| formula | system | method | remark | result |
|---|---|---|---|---|
| SiOCN glass (H atomic fraction 11%, model stoichiometry Si40O40N18C10H14) | one H2O molecule, lowest-energy interstitial site of one cell, centre 1.89 Å from the nearest pristine host atom, shortest contact with the host O···H 1.82 Å, static configuration | r2SCAN+rVV10 | the glass is a bond-switching model; for the intact gas, which may also react with the glass | highest harmonic frequency of the guest (host atoms fixed) 3830 cm^-1; ω_harm of the guest (2nd highest mode, fixed host) 3610 cm^-1; harmonic vibrational frequency of the guest's 3rd highest mode with the glass atoms frozen 1600 cm^-1; 4th largest harmonic wavenumber of the guest species with the host immobilized 540 cm^-1; 5th largest harmonic wavenumber of the guest species with the host immobilized 370 cm^-1; 6th largest harmonic wavenumber of the guest species with the host immobilized 240 cm^-1 |
| glassy Si4O5N2 | one Cl2 molecule, transition state at the bottleneck of one cell, in a ring of 8 Si, 3 N and 5 O atoms, centered 2.13 Å from the nearest atom of the unperturbed glass, shortest contact Cl–O 2.57 Å | r2SCAN+rVV10 | a learned potential made the glass; for the intact gas, which may also react with the glass | highest harmonic frequency of the guest (host atoms fixed) 550 cm^-1; ω_harm of the guest (2nd highest mode, fixed host) 300 cm^-1; harmonic vibrational frequency of the guest's 3rd highest mode with the glass atoms frozen 290 cm^-1; 4th largest harmonic wavenumber of the guest species with the host immobilized 210 cm^-1; 5th largest harmonic wavenumber of the guest species with the host immobilized 120 cm^-1 |
| glassy AlN | one H2O molecule, lowest-energy interstitial site of one cell, centre 2.11 Å from the nearest pristine host atom, shortest contact with the host H···N 1.39 Å, static configuration | r2SCAN+rVV10 | a learned potential made the glass; for the intact gas, which may also react with the glass | highest harmonic frequency of the guest (host atoms fixed) 2740 cm^-1; ω_harm of the guest (2nd highest mode, fixed host) 1940 cm^-1; harmonic vibrational frequency of the guest's 3rd highest mode with the glass atoms frozen 1520 cm^-1; 4th largest harmonic wavenumber of the guest species with the host immobilized 1130 cm^-1; 5th largest harmonic wavenumber of the guest species with the host immobilized 1040 cm^-1; 6th largest harmonic wavenumber of the guest species with the host immobilized 770 cm^-1 |
| amorphous silicon oxycarbide with 9% C and no H (modelled as Si42C10O64) | one CH4 molecule, at one cell's bottleneck, in a ring of 8 Si, 2 C and 6 O atoms, centred 1.42 Å from the nearest atom of the undisturbed glass, closest contact H to O 2.03 Å, at the transition state | r2SCAN+rVV10 | the glass is a bond-switching model | highest harmonic frequency of the guest (host atoms fixed) 3310 cm^-1; ω_harm of the guest (2nd highest mode, fixed host) 3250 cm^-1; harmonic vibrational frequency of the guest's 3rd highest mode with the glass atoms frozen 3190 cm^-1; 4th largest harmonic wavenumber of the guest species with the host immobilized 3080 cm^-1; 5th largest harmonic wavenumber of the guest species with the host immobilized 1630 cm^-1; 6th largest harmonic wavenumber of the guest species with the host immobilized 1550 cm^-1 |
| hydrogenated amorphous silicon carbonitride (SiCN:H) with 39% H (modelled as Si36N22C28H54) | one He atom, at one cell's lowest site, centred 2.82 Å from the nearest atom of the undisturbed glass, closest contact He to H 2.82 Å, at rest | r2SCAN+rVV10 | the glass is a bond-switching model | highest harmonic frequency of the guest (host atoms fixed) 100 cm^-1; ω_harm of the guest (2nd highest mode, fixed host) 70 cm^-1 |
| hydrogenated amorphous silicon (a-Si:H) containing 10% hydrogen (H12Si108 supercell) | one CH4 molecule, at one cell's bottleneck, in a ring of 11 Si atoms, centred 2.05 Å from the nearest atom of the undisturbed glass, closest contact H to Si 1.78 Å, at the transition state | r2SCAN+rVV10 | a learned potential made the glass; bonds of the glass change; a lower path may be missing | 7th largest harmonic wavenumber of the guest species with the host immobilized 1330 cm^-1; 8th largest harmonic wavenumber of the guest species with the host immobilized 1210 cm^-1; 9th largest harmonic wavenumber of the guest species with the host immobilized 1170 cm^-1; 10th largest harmonic wavenumber of the guest species with the host immobilized 700 cm^-1; 11th largest harmonic wavenumber of the guest species with the host immobilized 570 cm^-1; 12th largest harmonic wavenumber of the guest species with the host immobilized 430 cm^-1 |
| amorphous Si2N2O | one He atom, at one cell's lowest site, centred 3.08 Å from the nearest atom of the undisturbed glass, closest contact He to O 3.08 Å, at rest | r2SCAN+rVV10 | a learned potential made the glass | highest harmonic frequency of the guest (host atoms fixed) 110 cm^-1; ω_harm of the guest (2nd highest mode, fixed host) 80 cm^-1 |
| carbon-doped oxide (SiCOH) with one CH3 for every three Si (amorphous Si30C10O55H30 model) | one H2 molecule, saddle point at one cell's diffusion bottleneck, centred 2.01 Å from the closest atom of the pristine glass, with a shortest contact of 2.19 Å (H–H) | r2SCAN+rVV10 | the glass is a bond-switching model | highest harmonic frequency of the guest (host atoms fixed) 4410 cm^-1; ω_harm of the guest (2nd highest mode, fixed host) 360 cm^-1; harmonic vibrational frequency of the guest's 3rd highest mode with the glass atoms frozen 220 cm^-1; 4th largest harmonic wavenumber of the guest species with the host immobilized 190 cm^-1 |
| organosilicate glass (SiCOH) with CH3/Si = 2/3 (Si27C18O45H54 model) | one CH4 molecule, site of lowest insertion energy in one supercell, nearest atom of the unperturbed glass 2.58 Å from its center, tightest contact H–H 2.34 Å, thermal motion neglected | r2SCAN+rVV10 | the glass is a bond-switching model | 13th largest harmonic wavenumber of the guest species with the host immobilized 130 cm^-1; 14th largest harmonic wavenumber of the guest species with the host immobilized 130 cm^-1; 15th largest harmonic wavenumber of the guest species with the host immobilized 80 cm^-1 |
| glassy Al2O3 | one Kr atom, transition state at a single cell's bottleneck: centre to nearest atom of the empty glass 1.22 Å, ring composition 5 Al and 5 O, shortest guest–glass separation Kr···O 2.44 Å | r2SCAN+rVV10 | a learned potential made the glass; bonds of the glass change | highest harmonic frequency of the guest (host atoms fixed) 270 cm^-1; ω_harm of the guest (2nd highest mode, fixed host) 170 cm^-1 |
| glassy SiO2 | one CO2 molecule, transition state at a single cell's bottleneck: centre to nearest atom of the empty glass 2.31 Å, ring composition 8 Si and 8 O, shortest guest–glass separation C···O 2.62 Å | r2SCAN+rVV10 | a learned potential made the glass | 7th largest harmonic wavenumber of the guest species with the host immobilized 170 cm^-1; 8th largest harmonic wavenumber of the guest species with the host immobilized 140 cm^-1 |
| a-SiCN:H with 21 at.% H (modeled as Si46N32C26H28) | one CH4 molecule, site of lowest insertion energy in one supercell, nearest atom of the unperturbed glass 2.46 Å from its center, tightest contact H–H 2.21 Å, thermal motion neglected | r2SCAN+rVV10 | the glass is a bond-switching model; for the intact gas, which may also react with the glass | 13th largest harmonic wavenumber of the guest species with the host immobilized 130 cm^-1; 14th largest harmonic wavenumber of the guest species with the host immobilized 100 cm^-1 |
| glassy HfO2 | one N2 molecule, lowest-energy interstitial site of one cell, centre 1.79 Å from the nearest pristine host atom, shortest contact with the host N···O 2.26 Å, static configuration | r2SCAN+rVV10 | a learned potential made the glass; bonds of the glass change; for the intact gas, which may also react with the glass | highest harmonic frequency of the guest (host atoms fixed) 2450 cm^-1; ω_harm of the guest (2nd highest mode, fixed host) 390 cm^-1; harmonic vibrational frequency of the guest's 3rd highest mode with the glass atoms frozen 360 cm^-1; 4th largest harmonic wavenumber of the guest species with the host immobilized 350 cm^-1; 5th largest harmonic wavenumber of the guest species with the host immobilized 260 cm^-1; 6th largest harmonic wavenumber of the guest species with the host immobilized 240 cm^-1 |
| F-doped silicon oxide (SiOF) with 7 at.% F (amorphous Si36F8O68 model) | one HF molecule, transition state at a single cell's bottleneck: centre to nearest atom of the empty glass 2.65 Å, shortest guest–glass separation H···O 2.19 Å | r2SCAN+rVV10 | the glass is a bond-switching model; the gas only turns or shifts at the saddle | highest harmonic frequency of the guest (host atoms fixed) 3940 cm^-1; ω_harm of the guest (2nd highest mode, fixed host) 460 cm^-1; harmonic vibrational frequency of the guest's 3rd highest mode with the glass atoms frozen 190 cm^-1; 4th largest harmonic wavenumber of the guest species with the host immobilized 140 cm^-1; 5th largest harmonic wavenumber of the guest species with the host immobilized 90 cm^-1 |
| borophosphosilicate glass with three B and two P to 14 Si (modelled as Si28B6P4O75) | one Ne atom, at one cell's lowest site, centred 2.92 Å from the nearest atom of the undisturbed glass, closest contact Ne to O 2.93 Å, at rest | r2SCAN+rVV10 | the glass is a bond-switching model | highest harmonic frequency of the guest (host atoms fixed) 70 cm^-1; ω_harm of the guest (2nd highest mode, fixed host) 50 cm^-1; harmonic vibrational frequency of the guest's 3rd highest mode with the glass atoms frozen 40 cm^-1 |
| organosilicate glass (SiCOH) with one methyl group to each Si (modelled as Si22C22O33H66) | one N2 molecule, at one cell's lowest site, centred 2.29 Å from the nearest atom of the undisturbed glass, closest contact N to H 2.69 Å, at rest | r2SCAN+rVV10 | the glass is a bond-switching model | highest harmonic frequency of the guest (host atoms fixed) 2490 cm^-1; ω_harm of the guest (2nd highest mode, fixed host) 100 cm^-1; harmonic vibrational frequency of the guest's 3rd highest mode with the glass atoms frozen 80 cm^-1; 4th largest harmonic wavenumber of the guest species with the host immobilized 70 cm^-1; 5th largest harmonic wavenumber of the guest species with the host immobilized 50 cm^-1; 6th largest harmonic wavenumber of the guest species with the host immobilized 40 cm^-1 |
| a-SiC:H (42 at.% H, Si40C44H60) | one CO2 molecule, lowest-energy interstitial site of one cell, centre 1.94 Å from the nearest pristine host atom, shortest contact with the host C···H 2.09 Å, static configuration | r2SCAN+rVV10 | the glass is a bond-switching model; for the intact gas, which may also react with the glass | highest harmonic frequency of the guest (host atoms fixed) 2410 cm^-1; ω_harm of the guest (2nd highest mode, fixed host) 1360 cm^-1; harmonic vibrational frequency of the guest's 3rd highest mode with the glass atoms frozen 610 cm^-1; 4th largest harmonic wavenumber of the guest species with the host immobilized 570 cm^-1; 5th largest harmonic wavenumber of the guest species with the host immobilized 250 cm^-1; 6th largest harmonic wavenumber of the guest species with the host immobilized 190 cm^-1 |
| amorphous SiO2 with one OH group to six Si (modelled as Si36O75H6) | one H2O molecule, at one cell's bottleneck, centred 2.34 Å from the nearest atom of the undisturbed glass, closest contact H to O 2.34 Å, at the transition state | r2SCAN+rVV10 | the glass is a bond-switching model; a lower path may be missing | 7th largest harmonic wavenumber of the guest species with the host immobilized 210 cm^-1; 8th largest harmonic wavenumber of the guest species with the host immobilized 160 cm^-1 |
| SiBCN glass (H atomic fraction 8%, model stoichiometry Si28B24N54C8H10) | one H2 molecule, at one cell's bottleneck, in a ring of 3 Si, 4 B, 1 C and 6 N atoms, centred 1.54 Å from the nearest atom of the undisturbed glass, closest contact H to H 1.79 Å, at the transition state | r2SCAN+rVV10 | the glass is a bond-switching model; for the intact gas, which may also react with the glass | highest harmonic frequency of the guest (host atoms fixed) 4390 cm^-1; ω_harm of the guest (2nd highest mode, fixed host) 870 cm^-1; harmonic vibrational frequency of the guest's 3rd highest mode with the glass atoms frozen 610 cm^-1; 4th largest harmonic wavenumber of the guest species with the host immobilized 480 cm^-1; 5th largest harmonic wavenumber of the guest species with the host immobilized 380 cm^-1 |
| a-C:H (36 at.% H, C96H54) | one CO2 molecule, lowest-energy interstitial site of one cell, centre 2.44 Å from the nearest pristine host atom, shortest contact with the host O···H 2.48 Å, static configuration | r2SCAN+rVV10 | the glass is a bond-switching model; for the intact gas, which may also react with the glass | 7th largest harmonic wavenumber of the guest species with the host immobilized 80 cm^-1; 8th largest harmonic wavenumber of the guest species with the host immobilized 60 cm^-1; 9th largest harmonic wavenumber of the guest species with the host immobilized 40 cm^-1 |
| amorphous HfAl2O5 | one H2O molecule, at one cell's lowest site, centred 0.94 Å from the nearest atom of the undisturbed glass, closest contact H to O 1.38 Å, at rest | r2SCAN+rVV10 | a learned potential made the glass; bonds of the glass change; for the intact gas, which may also react with the glass; counted from a lower form of the glass | highest harmonic frequency of the guest (host atoms fixed) 3400 cm^-1; ω_harm of the guest (2nd highest mode, fixed host) 1650 cm^-1; harmonic vibrational frequency of the guest's 3rd highest mode with the glass atoms frozen 1530 cm^-1; 4th largest harmonic wavenumber of the guest species with the host immobilized 1190 cm^-1; 5th largest harmonic wavenumber of the guest species with the host immobilized 990 cm^-1; 6th largest harmonic wavenumber of the guest species with the host immobilized 920 cm^-1 |
| amorphous HfSiO4 | one triplet O2 molecule, at one cell's bottleneck, in a ring of 4 Hf, 2 Si and 6 O atoms, centred 1.99 Å from the nearest atom of the undisturbed glass, closest contact O to O 2.45 Å, at the transition state | r2SCAN+rVV10 | a learned potential made the glass; the search can miss sites where the gas takes an electron or reacts | highest harmonic frequency of the guest (host atoms fixed) 1580 cm^-1; ω_harm of the guest (2nd highest mode, fixed host) 290 cm^-1; harmonic vibrational frequency of the guest's 3rd highest mode with the glass atoms frozen 260 cm^-1; 4th largest harmonic wavenumber of the guest species with the host immobilized 170 cm^-1; 5th largest harmonic wavenumber of the guest species with the host immobilized 130 cm^-1 |
| amorphous phosphosilicate with a 1:8 phosphorus-to-silicon atom ratio (represented by Si32P4O74) | one CO2 molecule, transition state at the bottleneck of one cell, in a ring of 8 Si, 2 P and 10 O atoms, centered 2.21 Å from the nearest atom of the unperturbed glass, shortest contact C–O 2.60 Å | r2SCAN+rVV10 | the glass is a bond-switching model | highest harmonic frequency of the guest (host atoms fixed) 2410 cm^-1; ω_harm of the guest (2nd highest mode, fixed host) 1350 cm^-1; harmonic vibrational frequency of the guest's 3rd highest mode with the glass atoms frozen 650 cm^-1; 4th largest harmonic wavenumber of the guest species with the host immobilized 600 cm^-1; 5th largest harmonic wavenumber of the guest species with the host immobilized 220 cm^-1; 6th largest harmonic wavenumber of the guest species with the host immobilized 180 cm^-1 |
| a-SiN:H with 20 at.% H (Si44N62H26 model) | one CO2 molecule, lowest-energy interstitial site of one cell, centre 2.11 Å from the nearest pristine host atom, shortest contact with the host O···H 2.07 Å, static configuration | r2SCAN+rVV10 | the glass is a bond-switching model; for the intact gas, which may also react with the glass | highest harmonic frequency of the guest (host atoms fixed) 2400 cm^-1; ω_harm of the guest (2nd highest mode, fixed host) 1350 cm^-1; harmonic vibrational frequency of the guest's 3rd highest mode with the glass atoms frozen 590 cm^-1; 4th largest harmonic wavenumber of the guest species with the host immobilized 550 cm^-1; 5th largest harmonic wavenumber of the guest species with the host immobilized 200 cm^-1; 6th largest harmonic wavenumber of the guest species with the host immobilized 170 cm^-1 |